r²SCAN gives Ga3AlPAs3 (Pmm2, no. 25) ((001) biaxial strain, ε∥ = +3%, ε⊥ = 0) (remark: doubtful) a mean electronic relative permittivity of 10.83 and a long-wavelength refractive index (mean over directions) of 3.291.